{"compound": "non-crystalline silicon oxycarbide containing 9 atom % C but no H (simulation cell Si₄₂C₁₀O₆₄)", "system": "one N2 molecule", "method": "r²SCAN+rVV10", "remark": "not checked against measurements; the glass is a bond-switching model; for the intact gas, which may also react with the glass", "solution energy E_sol at the lowest-energy site (gas-phase reference, negative = bound, median over 5 simulation cells) [eV]": -0.29, "energy of solution from the free gas into the most stable site, zero-point energy included (negative if bound, median of 5 simulation cells) [eV]": -0.27}
{"compound": "bixbyite indium(III) oxide", "space_group": "Ia-3", "system": "Ca on the In site (Ca_In), In position of site symmetry C2, defect charge -1, defect density 1E20/cm³, electron-phonon scattering not included", "method": "HSE06 (partly with r²SCAN force constants) + T-matrix and Boltzmann transport", "remark": "the same calculation in r2SCAN missed its lab check on dopants that give free carriers; the defect's scattering is probably a little low", "average phonon-defect relaxation rate 1/τ at 0.5 THz, force-constant change only [ns⁻¹]": 0.0038, "average phonon-defect relaxation rate 1/τ at 1 THz, force-constant change only [ns⁻¹]": 0.064, "average phonon-defect relaxation rate 1/τ at 1.5 THz, force-constant change only [ns⁻¹]": 0.39, "average phonon-defect relaxation rate 1/τ at 2 THz, force-constant change only [ns⁻¹]": 1.7, "average phonon-defect relaxation rate 1/τ at 3 THz, force-constant change only [ns⁻¹]": 12, "average phonon-defect relaxation rate 1/τ at 4 THz, force-constant change only [ns⁻¹]": 16}
{"compound": "pristine TiN(100)", "system": "reaction Mo(MeCp)(CO)2(NO) → O* + C8H7MoNO2* (Mo(MeCp)(CO)2(NO) = dicarbonyl(methylcyclopentadienyl)(nitrosyl)molybdenum), surface cell area 1.16 nm², p = 10 Pa", "method": "transition-state theory on r²SCAN+rVV10", "remark": "this method missed its lab check on sticking probabilities", "Arrhenius E_a of the reaction from the adsorbed state at 250 °C [eV]": 0.42, "log10 of the frequency factor for reaction of the adsorbed molecule in s⁻¹ at 250 °C": 13.2, "log10(k/s⁻¹) from the adsorbed state at 250 °C": 9.2, "common logarithm of the rate coefficient for the reverse process (per second) at 250 °C": -5.9, "lg of the reactive collision probability at the surface at 250 °C": 0.0}
{"compound": "indium substituting for gallium at the 180-degree domain wall on (21-30) in wurtzite GaN", "system": "IDB* structure, kink-kink separation 2.5 cells, kink-mediated wall motion using the existing kinks, defect charge state q = 0, areal density 1/(87 Å²) on the wall", "method": "HSE06 on r²SCAN+rVV10 geometries", "remark": "not checked against measurements", "domain-wall step barrier through the defect, easier direction [eV]": 1.088, "activation energy for the domain wall to step through the defect (harder direction) [eV]": 1.094, "overall DW propagation barrier across the defect site (easier direction) [eV]": 1.286, "ΔE_barrier for the DW to pass the defect, overall, harder direction [eV]": 1.295, "domain-wall motion barrier without the defect, for the same wall area [eV]": 1.137}
{"compound": "4H-silicon carbide", "system": "Co on the Si site (Co_Si), 4H polytype, charge -1, spin 2, on the hexagonal site of Si, about Cs symmetry, nucleus: C with 4 Si at 1.88 to 1.89 Å, 4.77 Å from the atom with the most spin, mean of 2 alike", "method": "PBEsol on HSE06 geometries", "remark": "the ground state is unsure; not a gapped ground state in this method", "isotropic HFCC for ¹³C [MHz]": 2.89, "¹³C anisotropic hyperfine parameter b (A∥ = a + 2b) [MHz]": 0.62, "spin density integrated over the atom's Voronoi cell [electrons]": 0.020}
{"compound": "wurtzite cadmium selenide", "system": "Si interstitial (Siᵢ)", "method": "r²SCAN+rVV10 with HSE06 band edges", "remark": "a lower state may be missing; the guest may have taken a host atom's site; a further charge may be stable", "maximum stable charge state, q_max [e]": 4}
{"compound": "(010) surface of NiSi (indexed in Pnma with b as the shortest axis), initially clean, following adsorption of 10.6 iodine atoms per nm²", "system": "cell area 1.13 nm²", "method": "r²SCAN+rVV10", "remark": "a rebuilt layer, which a real surface needn't reach; the starting surface has a lower form", "mean Bader charge on the unmodified surface, lifted Si bonded to 3 added I [e]": 0.29, "final mean Bader charge on lifted surface Si with 3 bonds to added I [e]": 1.22}
{"compound": "amorphous HfO₂ capacitor with TaN(001) electrodes", "system": "N atom (bonded to 5 Ta at 2.20 to 2.24 Å; in the electrode's outer plane) in a stack", "method": "PBEsol ΔSCF on r²SCAN geometries", "remark": "atoms' shifts narrowly missed their lab check; one small model of the interface", "E_B(N 1s) relative to E_F, calibrated to one measured peak [eV]": 397.68, "N 1s CLS vs. mean BE inside the electrode [eV]": -0.48, "initial-state shift ΔE_B of the N 1s level relative to its mean in the interior of the electrode [eV]": -0.55, "N 1s final-state shift (screening part only) relative to the electrode-interior mean [eV]": 0.07}
{"compound": "wurtzite GaN", "space_group": "P63mc", "system": "interstitial Mg, charge +2, no free-carrier scattering, 1e20 defects/cm³", "method": "r²SCAN + T-matrix and Boltzmann transport", "remark": "this method missed its lab check on dopants that give free carriers; the defect's scattering is probably a little low", "average phonon-defect scattering rate at 1 THz [ns⁻¹]": 0.046, "average phonon-defect scattering rate at 1.5 THz [ns⁻¹]": 0.26, "average phonon-defect scattering rate at 2 THz [ns⁻¹]": 0.99, "average phonon-defect scattering rate at 3 THz [ns⁻¹]": 9.3, "average phonon-defect scattering rate at 4 THz [ns⁻¹]": 110, "average phonon-defect scattering rate at 6 THz [ns⁻¹]": 110}
{"compound": "the reaction AlH3(N(CH3)3)* → AlH3* + N(CH3)3* on Al/Ni-terminated NiAl(110) precovered with 6.4 Cl per nm²", "system": "0.94 nm² cell", "method": "harmonic transition-state theory on r²SCAN+rVV10//rev-vdW-DF2", "remark": "the same calculation in rev-vdW-DF2 missed its lab check on clean surfaces' barriers; the layer rearranges into a higher form than its reference, and a lower one may exist; the search may have missed a lower arrangement of the layer; only an estimate, as no saddle converged; may be too fast, as any rise to the separated fragments isn't counted", "log10 of the forward rate coefficient in s⁻¹ at 200 °C": -1.4, "log10 of the forward rate coefficient in s⁻¹ at 300 °C": 1.5, "log10 of the forward rate coefficient in s⁻¹ at 400 °C": 3.6}
{"compound": "iridium (Ir)", "space_group": "Fm-3m", "system": "C_i-N_i defect pair, periodic simulation cell of 108 sites", "method": "PBEsol on rescaled r²SCAN geometries", "remark": "not checked against measurements; may not be converged with the cell's size; only an order of magnitude, with no vibrational entropy", "base-10 logarithm of the mass-action constant for pair formation at 100 °C (dilute solution, concentrations per host atom)": 1.7, "base-10 logarithm of the mass-action constant for pair formation at 400 °C (dilute solution, concentrations per host atom)": 1.4}
{"compound": "6-cation-layer free-standing (10-10) slab of hexagonal wurtzite ZnO (P63mc)", "system": "2×1 cell, with 1 × (3 O replaced by 2 N) on each face per 34 Å² cell", "method": "one-shot HSE06 on r²SCAN+rVV10 orbitals and geometries", "remark": "this method missed its lab check; the k-mesh can miss a band edge", "IP (bulk VBM, average of both sides) [eV]": 6.74}
{"compound": "gaseous BiCl2", "system": "name: bismuth dichloride", "method": "ωB97X-D3(BJ)", "vibrational wavenumber in the harmonic approximation (mode 1 out of 3, lowest first) [cm^-1]": 110, "vibrational wavenumber in the harmonic approximation (mode 2 out of 3, lowest first) [cm^-1]": 344, "vibrational wavenumber in the harmonic approximation (mode 3 out of 3, lowest first) [cm^-1]": 363}
{"compound": "the gas-phase dissociative ionization e⁻ + InMe2Br → InMeBr + CH3⁺ + 2 e⁻", "method": "CCSD(T)//ωB97X-D3(BJ)", "remark": "not checked against measurements", "thermochemical threshold at 0 K [eV]": 12.46}
{"compound": "interstitial H in amorphous Ga-Zn oxide (Ga:Zn = 1:5)", "system": "150-atom sample no. 1, Fermi level at the conduction band minimum, against ½H2", "method": "HISS", "remark": "a learned potential made the glass; the activation energy is too high, to judge by measurements; the highest saddle's energy is only estimated", "E_form,min + E_mig (long-range), charge +1 [eV]": 0.95}
{"compound": "MoP", "space_group": "P-6m2", "system": "free-standing 0.48 nm thick (0001) film, 3 atomic layers, both faces Mo-terminated, 300 K, current along [11-20]", "method": "PBEsol + non-self-consistent spin-orbit coupling on rescaled r²SCAN geometries", "remark": "not checked against measurements", "ballistic-limit G/W [G₀/nm]": 7.66, "Sharvin conductance per unit cross section G_Sh/A [×10¹⁵ S/m²]": 1.25, "bulk-normalized ballistic conductance per area": 2.00, "electrical conductivity normalized to the bulk value for the same constant relaxation time": 1.58}
{"compound": "gaseous AlMe(SH)", "system": "name: methyl(sulfanyl)aluminium", "method": "ωB97M-V//ωB97X-D3(BJ)", "positive-ion energy change on relaxing from the neutral's geometry [eV]": -0.85, "negative-ion energy change on relaxing from the neutral's geometry [eV]": -0.37}
{"compound": "amorphous oxide with a metal composition of In:Ga:Zn = 10:1:1", "system": "O atom (neighbours In at 2.09 Å (which has 5 O), In at 2.15 Å (5 O), In at 2.31 Å (5 O), In at 2.51 Å (5 O); 2.47 Å from the defect) at an O vacancy (charge +2; the missing O was bonded to 4 In; nearest metals In at 2.2 Å, In at 2.5 Å, In at 2.6 Å, In at 2.6 Å and In at 3.7 Å)", "method": "HSE06 ΔSCF on r²SCAN geometries", "remark": "not checked against measurements; a learned potential made the glass; without the cell's charged background, about 0.2 eV higher per unit of positive charge", "core-electron binding energy shift ΔCEBE of O 1s from the O mean in the defect-free film [eV]": 0.55}
{"compound": "Si(100)-(2×1), with one H on each dimer atom", "system": "etch step (*O)2(*SiH)SiH + H2O2(g) → (*O)2SiH(OH) + *SiH(OH) (H2O2 breaking the Si-Si dimer bond; O inserted in two of its back bonds), 1.18 nm² cell", "method": "rev-vdW-DF2//r²SCAN+rVV10", "remark": "not checked against measurements", "initial-state adsorption energy E_ads (negative values indicate binding) [eV]": -0.29, "E(product) − E(separated reactants) [eV]": -5.70}
{"compound": "beta1-NiZn", "space_group": "P4/mmm", "system": "J ⟂ [001] within the (110) surface plane, single crystal, Fuchs-Sondheimer-type diffuse surfaces with p = 0", "method": "r²SCAN + a Boltzmann size-effect model", "remark": "not checked against measurements; its bulk resistivity comes from a calculation that missed its lab check", "295 K resistivity of a 5 nm-thick film [μΩ·cm]": 9.59, "295 K resistivity of a 10 nm-thick film [μΩ·cm]": 7.44, "295 K resistivity of a 20 nm-thick film [μΩ·cm]": 6.20}
{"compound": "amorphous HfO₂ with 6.7 OH groups/nm²", "system": "C atom (in C5H9O2; bonded to 2 O and C) of reacted tBuCOOH (split into C5H9O2 (on Hf) and H (on O)), surface coverage 0.84 nm⁻²", "method": "r²SCAN ΔSCF on r²SCAN+rVV10 geometries", "remark": "not checked against measurements; one small patch, and a learned potential made the glass; other products may be lower; less sure, as electrons probably drifted into a level that the hole pulls down", "core-level C 1s binding-energy shift (relative to C bonded to 2 O and C in gaseous tBuCOOH) [eV]": -1.79, "final-state (screening) part of the C 1s shift (relative to C bonded to 2 O and C in gaseous tBuCOOH) [eV]": -1.63}
{"compound": "dimolybdenum carbide (Mo₂C)", "space_group": "Pbcn", "system": "vacancy-mediated migration of Ru, on the Mo site, paired with a V_Mo, axes a < c < b", "method": "optB86b-vdW on r²SCAN geometries", "remark": "not checked against measurements; a lower path may be missing; activation energies built on it missed their lab check", "energy barrier for migration parallel to [001] [eV]": 2.71, "upper bound on E_m for in-plane migration in (010) [eV]": 2.85, "upper limit on the migration energy for diffusion in all three dimensions [eV]": 2.85, "peak energy of the highest impurity–vacancy exchange step, measured from the most strongly bound impurity–vacancy pair [eV]": 2.71}
{"compound": "dissociation of an isolated GeOCl₂ molecule into GeCl₂ and O⁻ upon capture of a free electron", "method": "r²SCAN-D4//ωB97X-D3(BJ)", "remark": "not checked against measurements", "thermochemical threshold at 0 K [eV]": 1.95}
{"compound": "amorphous In-Ga-Zn oxide (In:Ga:Zn = 2:1:1)", "system": "Ga atom (bonded to 5 O; to 4 O without the defect; 2.38 Å from the defect) at interstitial H (charge -1; as a hydroxyl; nearest metals Ga at 2.4 Å, In at 2.7 Å, In at 2.9 Å, Zn at 2.9 Å and In at 3.1 Å)", "method": "LAK on r²SCAN geometries", "remark": "such values missed their lab check; a learned potential made the glass; the structure isn't a minimum in HSE06; it may ionize in a larger cell; metals trap two of the electrons, and in HSE06 such forms are almost never as stable as charge +1; includes a lasting rearrangement of the glass", "⁷¹Ga quadrupole coupling constant (C_Q) [MHz]": -16.9}